| Compound | Space group | Case | Method | Remark | Result |
|---|---|---|---|---|---|
| Al(C$_{2}$H$_{5}$)$_{3}$* → Al(C$_{2}$H$_{5}$)$_{2}$* + C$_{2}$H$_{5}$* step on a mixed Al/Ir-terminated IrAl(110) slab carrying 2.9 co-adsorbed CH$_{2}$CHCH$_{2}$ per nm² | - | 1.02 nm² of surface per periodic cell | harmonic transition-state theory on rev-vdW-DF2 | this method missed its lab check on clean surfaces' barriers; the barrier may be too high, as the path starts above the reactants' lowest state; the layer rearranges into a higher form than its reference, and a lower one may exist; no saddle was found on the path; may be too fast, as any rise to the separated fragments isn't counted | log10 of the reactive uptake coefficient at 300 °C, excluding site blocking by the layer -8.8 |
| clean monoclinic HfO$_{2}$($\bar{1}$11) surface | - | ligand transfer O* + GeF4 → O-GeF3* + F*, which hands F to a top Hf atom (originally bonded to 6 O), simulation cell with a 1.31 nm² cross-section parallel to the surface | RPBE//r²SCAN+rVV10 | not checked against measurements; a higher saddle may lie on the way; the saddle covers only a later part of the step; the saddle covers only part of the step | E$_{b}$,rev -0.02 eV |
| sphalerite zinc(II) selenide | - | iron at the zinc position, M$_{tot}$ = 5 μ_B at q = +1, M$_{tot}$ = 4 μ_B at q = 0 | HSE06 | such values missed their lab check | relaxation energy in charge state +1, from the equilibrium geometry of charge state 0 0.26 eV; S (q = +1, from the q = 0 geometry) 11; accepting-mode phonon energy ħΩ for charge state +1, along the +1/0 configuration coordinate 22 meV; relaxation energy in charge state 0, from the equilibrium geometry of charge state +1 0.27 eV; S (q = 0, from the q = +1 geometry) 11; accepting-mode phonon energy ħΩ for charge state 0, along the +1/0 configuration coordinate 23 meV |
| IrAl3 | P63/mmc | Na3As-type structure, in tension along [10-10], other stresses relaxed | r2SCAN | - | d(Ir–Al) of the most stretched bond at tensile strain ε = 0% 2.793 Å; d(Ir–Al) of the most stretched bond at tensile strain ε = 1% 2.834 Å; d(Ir–Al) of the most stretched bond at tensile strain ε = 2.5% 2.897 Å; d(Ir–Al) of the most stretched bond at tensile strain ε = 5% 3.021 Å; d(Ir–Al) of the most stretched bond at tensile strain ε = 7.5% 3.155 Å; d(Ir–Al) of the most stretched bond at tensile strain ε = 10% 3.286 Å |